Calculated properties

## titanium in P6_3/mmc, N interstitial (N_i), in 1 bar NH3 + 1 bar H2, provided no compound precipitates
PBEsol on rescaled r2SCAN geometries results
remark: the same calculation in r2SCAN missed its lab check on heats of solution; beyond the dilute limit, so only a formal value
base-10 logarithm of the solid solubility of nitrogen at 100 °C in atoms per matrix atom: 44.8
base-10 logarithm of the solid solubility of nitrogen at 400 °C in atoms per matrix atom: 25.4
base-10 logarithm of the solid solubility of nitrogen at 800 °C in atoms per matrix atom: 16.6